Calculated properties

Compound	Symmetry	System	Theory	Work function φ [eV]	experimental value
HoCuIn	P-62m	(0001) surface, ending in Cu2In3 over Ho3Cu	r²SCAN	4.34	-
YRu3Si2	P6/mmm	(10-10) surface, ending in half a plane of Si over YRu	r²SCAN	4.50	-
Ta4C3	R3m, no. 160	(10-11) face, top layer Ta, then C and C	r²SCAN	3.93	-
Sn7Mg12Ba2	P-3, no. 147	(10-10) face, top layer Mg, then Sn and Ba	r²SCAN	3.07	-
4H hexagonal Ag	-	(10-10) face, top layer Ag, then 2 Ag	r²SCAN	4.35	Ag (phase not stated): work function = 4.5 eV (W0 in W = W0 + alpha T, extrapolated to 0 K, thermionic emission)
ScZr2N2	Immm	(001) surface, ending in Sc over N	r²SCAN	2.96	-
Sc5SeS5	C2/m, no. 12	(20-1) face, top layer Sc3SeS2, then Sc2S3	r²SCAN	2.99	-
SnAuNb2	I4/mmm, no. 139	(101) face, top layer half a layer of Sn, then Nb	r²SCAN	4.13	-
PrIrIn5	P4/mmm	(100) surface, ending in half a plane of In over PrIrIn2	r²SCAN	4.11	-
YB6	Pm-3m	(111) surface, ending in 3 B over Y	r²SCAN	4.17	YB6 (Pm-3m): work function = 2.22 eV (thermionic emission)
DyNiSb2	P4/nmm	(101) surface, ending in Sb over NiSb	r²SCAN	4.55	-
WAl12	Im-3	(211) surface, ending in Al over Al, Al and Al	r²SCAN	4.30	-